Within r²SCAN+rVV10, RuNiCuAl [P4mm] is found to have an electronic DOS in a window of about ±0.2 eV centered on the Fermi energy of 0.922 states/eV per atom and a Fermi-surface average of vF of 3.079 10⁵ m/s.
WC-type tantalum mononitride (-2.4% biaxial strain in the (10-10) plane) was studied in revTPSS, where its electronic DOS in a window of about ±0.2 eV centered on the Fermi energy equals 0.028 states/eV per atom.
Within WC, Mn2Mo2Cr3Ru [Pmmm] (at 6 GPa) (remark: doubtful) is found to have an electronic DOS in a window of about ±0.2 eV centered on the Fermi energy of 0.997 states/eV per atom, a spin polarization ratio near the Fermi energy of 44.82 % and a largest on-site spin moment of 2.715 Bohr magnetons.
Within HSE06, MnNiGa [P63/mmc] is found to have an electronic DOS in a window of about ±0.2 eV centered on the Fermi energy of 0.270 states/eV per atom, a spin polarization ratio near the Fermi energy of -14.69 % and a largest on-site spin moment of 4.013 Bohr magnetons.
Sc2AgLi [Cmcm] was studied in LAK, where its electronic DOS in a window of about ±0.2 eV centered on the Fermi energy equals 0.912 states/eV per atom.
the rhodium germanide Rh5Ge [C2/m] (-3% biaxial strain in the (001) plane) was studied in r2SCAN, where its electronic DOS in a window of about ±0.2 eV centered on the Fermi energy equals 1.068 states/eV per atom, its strain energy equals 42.68 meV atom⁻¹ and its average in-plane stress (σxx + σyy)/2 (tensile > 0) equals -17.75 GPa.
V2Al [Cmcm] was studied in r2SCAN, where its electronic DOS in a window of about ±0.2 eV centered on the Fermi energy equals 0.813 states/eV per atom.
Au2Cu3NiGa2 [Amm2] was studied in r2SCAN, where its electronic DOS in a window of about ±0.2 eV centered on the Fermi energy equals 0.344 states/eV per atom, its arithmetic mean of the Voigt and Reuss shear moduli equals 30.83 GPa, its modulus of elasticity (Hill average) equals 86.55 GPa, its ν (Hill average) equals 0.404, its longitudinal sound velocity vl (polycrystalline) equals 4.014 km/s and its polycrystalline transverse sound velocity equals 1.614 km/s.